* AgF$_6$KPt (P3m1): HSE computed energy band gap 4.50 eV
* AgCs$_2$CuTe$_4$ (I$\bar{4}$m2): r²SCAN computed energy band gap 0.00 eV
* LiPbY (F$\bar{4}$3m): HSE computed energy band gap 0.00 eV
* In$_3$Lu$_{12}$Ni$_2$ (I4/mmm): r²SCAN computed energy band gap 0.00 eV
* ordered PdBr$_{0.4}$Cl$_{1.6}$ (C2/m): HSE computed energy band gap 2.02 eV
* Pt$_2$SnY$_2$ (P4/mbm): r²SCAN computed energy band gap 0.00 eV
* La3TiBi5 (P63/mcm): HSE computed energy band gap 0.00 eV
* 1T-platinum disulphide: HSE06 with spin-orbit coupling computed energy band gap 1.42 eV [measured: band gap = 0.95 eV (layer-type structure)]
* LiNdPb6 (P4mm): r²SCAN (remark: 4f levels left out) computed energy band gap 0.00 eV
* InPt$_2$Se$_3$ (P$\bar{3}$m1): r²SCAN computed energy band gap 0.00 eV
* ZnScGaO4 (R3m): HSE computed energy band gap 4.25 eV
* Cs$_2$Hg$_6$Te$_7$ (P4$_2$nm): HSE computed energy band gap 0.82 eV
* AsAu$_3$Se$_3$ (R3c): r2SCAN+D4 computed energy band gap 1.28 eV
* LaAl2Si2 (P-3m1): r²SCAN computed energy band gap 0.00 eV
* MnI2·2H2O (Pmmm): r2SCAN+rVV10 computed energy band gap 1.47 eV
* Au$_4$Mg (I4/m): GGA-PBE computed energy band gap 0.00 eV
* Cl$_4$ORe (I4): r2SCAN+rVV10 computed energy band gap 0.97 eV
* BaZr(BO3)2 (R-3m): DD-r2SCANH with spin-orbit coupling computed energy band gap 7.41 eV
* cubic cobaltous oxide (Fm$\bar{3}$m): HSE06+D3 computed energy band gap 2.88 eV
* AlNaO$_4$Zn$_2$ (I$\bar{4}$): HSE computed energy band gap 3.86 eV
* NaO$_4$SmTi (P4/nmm): HSE (remark: 4f levels left out) computed energy band gap 4.27 eV
* BiCl$_2$O$_2$Sc (P4mm): HSE computed energy band gap 4.10 eV
* B$_2$F$_2$HgO$_3$ (C2): r2SCAN+rVV10 computed energy band gap 3.71 eV
* strontium thioaluminate (SrAl$_2$S$_4$) (Fdd2): r²SCAN computed energy band gap 3.74 eV
* MgAl7P7Te (Pmc21): DD-RSH-CAM with spin-orbit coupling computed energy band gap 2.72 eV
* BeNa$_2$O$_4$Si (Pc): r²SCAN computed energy band gap 5.38 eV
* Ag$_6$Cs$_{12}$F$_{19}$ (P1): HSE computed energy band gap 1.88 eV
* lithium lutetium orthosilicate (LiLuSiO$_4$) (Pbcn): HSE computed energy band gap 7.13 eV
* CuZnSiB3S8 (P-4): HSE computed energy band gap 3.51 eV
* BO$_3$Rh (R$\bar{3}$c): r²SCAN computed energy band gap 1.58 eV
* Au$_2$CaF$_8$ (I4/m): HSE computed energy band gap 3.83 eV
* GdCr$_3$Ge$_2$ (P6/mmm): r²SCAN computed energy band gap 0.00 eV